First-principles data

According to DFT-HSE06, monoclinic Sn<sub>3</sub>Si<sub>5</sub> (Pm, #6) has a calculated widest gap near the Fermi level of 0.772 eV and a calculated gap between filled and empty levels of 0.772 eV.
According to DFT-r2SCAN, the point defect Sn<sub>Ni</sub> in cubic Ni<sub>2</sub>SiO<sub>4</sub> (Fd-3m, #227) (substitution level 1/8) has a calculated widest gap near the Fermi level of 0.870 eV and a calculated gap between filled and empty levels of 0.000 eV.
At the r2SCAN+rVV10 level, a neutral S vacancy (next to 5 Pb and 1 Sn) in Pb3SnS4 (P21/m) (32-atom cell) shows a calculated widest gap near the Fermi level of 0.514 eV and a calculated gap between filled and empty levels of 0.514 eV.
At the HISS level, the point defect Cr<sub>Cu</sub> in alpha-CuI<sub>2</sub>O<sub>6</sub> (substitution level 1/4) (remark: doubtful) shows a calculated widest gap near the Fermi level of 0.944 eV.